Calculated properties

a neutral Ca atom interacting with a neutral Kr atom in vacuum (lowest electronic state found, unrestricted calculation) was studied in scalar-relativistic r2SCAN, where its S² expectation value at an internuclear distance of 1.2 Å equals 2.03, its S² expectation value at an internuclear distance of 1.3 Å equals 0.00, its S² expectation value at an internuclear distance of 1.4 Å equals 0.00, its S² expectation value at an internuclear distance of 1.5 Å equals 0.00, its S² expectation value at an internuclear distance of 1.6 Å equals 0.00 and its S² expectation value at an internuclear distance of 1.8 Å equals 0.00.
Within scalar-relativistic r2SCAN, an isolated pair of neutral Al and Se atoms (lowest electronic state found, spin-unrestricted) is found to have a S² expectation value at an internuclear distance of 0.2 Å of 3.75, a S² expectation value at an internuclear distance of 0.25 Å of 3.76, a S² expectation value at an internuclear distance of 0.3 Å of 3.75, a S² expectation value at an internuclear distance of 0.35 Å of 3.75, a S² expectation value at an internuclear distance of 0.4 Å of 0.79 and a S² expectation value at an internuclear distance of 0.45 Å of 0.76.
an isolated pair of neutral Nb and Cd atoms (lowest electronic state found, spin-unrestricted) was studied in scalar-relativistic r2SCAN, where its S² expectation value at an internuclear distance of 2.2 Å equals 8.77, its S² expectation value at an internuclear distance of 2.4 Å equals 8.77, its S² expectation value at an internuclear distance of 2.6 Å equals 8.76 and its S² expectation value at an internuclear distance of 2.8 Å equals 8.77.
Within scalar-relativistic r2SCAN, an isolated pair of neutral Fe and Ni atoms (lowest electronic state found, spin-unrestricted) is found to have a S² expectation value at an internuclear distance of 2 Å of 6.11.
a neutral Al atom interacting with a neutral Xe atom in vacuum (lowest electronic state found, unrestricted calculation) was studied in scalar-relativistic r2SCAN, where its S² expectation value at an internuclear distance of 0.6 Å equals 0.75, its S² expectation value at an internuclear distance of 0.7 Å equals 0.79, its S² expectation value at an internuclear distance of 0.8 Å equals 0.89, its S² expectation value at an internuclear distance of 0.9 Å equals 0.94, its S² expectation value at an internuclear distance of 1 Å equals 0.87 and its S² expectation value at an internuclear distance of 1.1 Å equals 0.82.
Within scalar-relativistic r2SCAN, a neutral Mn atom interacting with a neutral Pd atom in vacuum (lowest electronic state found, unrestricted calculation) is found to have a S² expectation value at an internuclear distance of 0.6 Å of 0.78, a S² expectation value at an internuclear distance of 0.7 Å of 3.79, a S² expectation value at an internuclear distance of 0.8 Å of 3.82, a S² expectation value at an internuclear distance of 0.9 Å of 3.83, a S² expectation value at an internuclear distance of 1 Å of 1.04 and a S² expectation value at an internuclear distance of 1.1 Å of 0.76.
Within scalar-relativistic r2SCAN, an isolated pair of neutral He and Mg atoms (lowest electronic state found, spin-unrestricted) is found to have a S² expectation value at an internuclear distance of 0.25 Å of 2.01, a S² expectation value at an internuclear distance of 0.3 Å of 2.01, a S² expectation value at an internuclear distance of 0.35 Å of 2.01, a S² expectation value at an internuclear distance of 0.4 Å of 2.00, a S² expectation value at an internuclear distance of 0.45 Å of 2.00 and a S² expectation value at an internuclear distance of 0.5 Å of 0.00.
an isolated pair of neutral Re and Au atoms (lowest electronic state found, spin-unrestricted) was studied in scalar-relativistic r2SCAN, where its S² expectation value at an internuclear distance of 0.45 Å equals 0.00, its S² expectation value at an internuclear distance of 0.5 Å equals 2.01, its S² expectation value at an internuclear distance of 0.6 Å equals 2.01, its S² expectation value at an internuclear distance of 0.7 Å equals 6.01, its S² expectation value at an internuclear distance of 0.8 Å equals 6.01 and its S² expectation value at an internuclear distance of 0.9 Å equals 6.01.
a neutral N atom interacting with a neutral La atom in vacuum (lowest electronic state found, unrestricted calculation) was studied in scalar-relativistic r2SCAN, where its S² expectation value at an internuclear distance of 0.2 Å equals 2.00, its S² expectation value at an internuclear distance of 0.25 Å equals 2.00, its S² expectation value at an internuclear distance of 0.3 Å equals 2.00, its S² expectation value at an internuclear distance of 0.35 Å equals 2.00, its S² expectation value at an internuclear distance of 0.4 Å equals 2.01 and its S² expectation value at an internuclear distance of 0.45 Å equals 1.02.
an isolated pair of neutral As and Lu atoms (lowest electronic state found, spin-unrestricted) was studied in scalar-relativistic r2SCAN, where its S² expectation value at an internuclear distance of 0.8 Å equals 2.01, its S² expectation value at an internuclear distance of 0.9 Å equals 2.01, its S² expectation value at an internuclear distance of 1 Å equals 2.00, its S² expectation value at an internuclear distance of 1.1 Å equals 2.00, its S² expectation value at an internuclear distance of 1.2 Å equals 2.01 and its S² expectation value at an internuclear distance of 1.3 Å equals 0.00.
Within scalar-relativistic r2SCAN, a neutral Ne atom interacting with a neutral Ir atom in vacuum (lowest electronic state found, unrestricted calculation) is found to have a S² expectation value at an internuclear distance of 1.2 Å of 0.76, a S² expectation value at an internuclear distance of 1.3 Å of 0.76, a S² expectation value at an internuclear distance of 1.4 Å of 0.77, a S² expectation value at an internuclear distance of 1.5 Å of 0.77, a S² expectation value at an internuclear distance of 1.6 Å of 0.78 and a S² expectation value at an internuclear distance of 1.8 Å of 0.95.
Within scalar-relativistic r2SCAN, a neutral Ni atom interacting with a neutral Cd atom in vacuum (lowest electronic state found, unrestricted calculation) is found to have a S² expectation value at an internuclear distance of 0.3 Å of 1.00, a S² expectation value at an internuclear distance of 0.35 Å of 2.02, a S² expectation value at an internuclear distance of 0.4 Å of 2.03, a S² expectation value at an internuclear distance of 0.45 Å of 2.25, a S² expectation value at an internuclear distance of 0.5 Å of 0.00 and a S² expectation value at an internuclear distance of 0.6 Å of 0.00.
a neutral Br atom interacting with a neutral W atom in vacuum (lowest electronic state found, unrestricted calculation) was studied in scalar-relativistic r2SCAN, where its S² expectation value at an internuclear distance of 0.8 Å equals 0.76, its S² expectation value at an internuclear distance of 0.9 Å equals 0.76, its S² expectation value at an internuclear distance of 1 Å equals 0.76, its S² expectation value at an internuclear distance of 1.1 Å equals 0.75, its S² expectation value at an internuclear distance of 1.2 Å equals 0.75 and its S² expectation value at an internuclear distance of 1.3 Å equals 0.75.
Within scalar-relativistic r2SCAN, a neutral P atom interacting with a neutral Fe atom in vacuum (lowest electronic state found, unrestricted calculation) is found to have a S² expectation value at an internuclear distance of 0.2 Å of 0.77, a S² expectation value at an internuclear distance of 0.25 Å of 0.77, a S² expectation value at an internuclear distance of 0.3 Å of 0.76, a S² expectation value at an internuclear distance of 0.35 Å of 0.76, a S² expectation value at an internuclear distance of 0.4 Å of 0.75 and a S² expectation value at an internuclear distance of 0.45 Å of 3.75.
an isolated pair of neutral N and Br atoms (lowest electronic state found, spin-unrestricted) was studied in scalar-relativistic r2SCAN, where its S² expectation value at an internuclear distance of 0.4 Å equals 6.00, its S² expectation value at an internuclear distance of 0.45 Å equals 2.00, its S² expectation value at an internuclear distance of 0.5 Å equals 0.00, its S² expectation value at an internuclear distance of 0.6 Å equals 2.00, its S² expectation value at an internuclear distance of 0.7 Å equals 2.01 and its S² expectation value at an internuclear distance of 0.8 Å equals 2.01.
Within scalar-relativistic r2SCAN, an isolated pair of neutral Ru and Ba atoms (lowest electronic state found, spin-unrestricted) is found to have a S² expectation value at an internuclear distance of 1.4 Å of 0.00, a S² expectation value at an internuclear distance of 1.5 Å of 0.00, a S² expectation value at an internuclear distance of 1.6 Å of 0.00, a S² expectation value at an internuclear distance of 1.8 Å of 0.00, a S² expectation value at an internuclear distance of 2 Å of 0.00 and a S² expectation value at an internuclear distance of 2.2 Å of 2.03.
a neutral P atom interacting with a neutral V atom in vacuum (lowest electronic state found, unrestricted calculation) was studied in scalar-relativistic r2SCAN, where its S² expectation value at an internuclear distance of 1.6 Å equals 2.03, its S² expectation value at an internuclear distance of 1.8 Å equals 2.13 and its S² expectation value at an internuclear distance of 2 Å equals 2.55.
a neutral K atom interacting with a neutral Fe atom in vacuum (lowest electronic state found, unrestricted calculation) was studied in scalar-relativistic r2SCAN, where its S² expectation value at an internuclear distance of 0.5 Å equals 0.76, its S² expectation value at an internuclear distance of 0.6 Å equals 0.75, its S² expectation value at an internuclear distance of 0.7 Å equals 0.75, its S² expectation value at an internuclear distance of 0.8 Å equals 0.75, its S² expectation value at an internuclear distance of 0.9 Å equals 0.75 and its S² expectation value at an internuclear distance of 1 Å equals 0.75.
Within scalar-relativistic r2SCAN, an isolated pair of neutral As and Ru atoms (lowest electronic state found, spin-unrestricted) is found to have a S² expectation value at an internuclear distance of 1.3 Å of 0.75, a S² expectation value at an internuclear distance of 1.4 Å of 0.75, a S² expectation value at an internuclear distance of 1.5 Å of 0.75, a S² expectation value at an internuclear distance of 1.6 Å of 0.76, a S² expectation value at an internuclear distance of 1.8 Å of 0.78 and a S² expectation value at an internuclear distance of 2 Å of 3.81.
a neutral Br atom interacting with a neutral Nb atom in vacuum (lowest electronic state found, unrestricted calculation) was studied in scalar-relativistic r2SCAN, where its S² expectation value at an internuclear distance of 2.2 Å equals 6.02.
Within scalar-relativistic r2SCAN, a neutral Ag atom interacting with a neutral Os atom in vacuum (lowest electronic state found, unrestricted calculation) is found to have a S² expectation value at an internuclear distance of 0.4 Å of 8.76, a S² expectation value at an internuclear distance of 0.45 Å of 3.82, a S² expectation value at an internuclear distance of 0.5 Å of 0.75, a S² expectation value at an internuclear distance of 0.6 Å of 1.71, a S² expectation value at an internuclear distance of 0.7 Å of 3.76 and a S² expectation value at an internuclear distance of 0.8 Å of 3.76.
Within scalar-relativistic r2SCAN, a neutral Ti atom interacting with a neutral Rb atom in vacuum (lowest electronic state found, unrestricted calculation) is found to have a S² expectation value at an internuclear distance of 0.6 Å of 0.77, a S² expectation value at an internuclear distance of 0.7 Å of 3.76, a S² expectation value at an internuclear distance of 0.8 Å of 3.76, a S² expectation value at an internuclear distance of 0.9 Å of 3.76, a S² expectation value at an internuclear distance of 1 Å of 3.77 and a S² expectation value at an internuclear distance of 1.1 Å of 8.76.
Within scalar-relativistic r2SCAN, a neutral C atom interacting with a neutral I atom in vacuum (lowest electronic state found, unrestricted calculation) is found to have a S² expectation value at an internuclear distance of 1.1 Å of 0.76, a S² expectation value at an internuclear distance of 1.2 Å of 0.76, a S² expectation value at an internuclear distance of 1.3 Å of 0.76, a S² expectation value at an internuclear distance of 1.4 Å of 0.76, a S² expectation value at an internuclear distance of 1.5 Å of 0.76 and a S² expectation value at an internuclear distance of 1.6 Å of 0.76.
a neutral Ar atom interacting with a neutral W atom in vacuum (lowest electronic state found, unrestricted calculation) was studied in scalar-relativistic r2SCAN, where its S² expectation value at an internuclear distance of 2.2 Å equals 12.01, its S² expectation value at an internuclear distance of 2.4 Å equals 12.01, its S² expectation value at an internuclear distance of 2.6 Å equals 12.01, its S² expectation value at an internuclear distance of 2.8 Å equals 12.01, its S² expectation value at an internuclear distance of 3 Å equals 12 and its S² expectation value at an internuclear distance of 3.25 Å equals 12.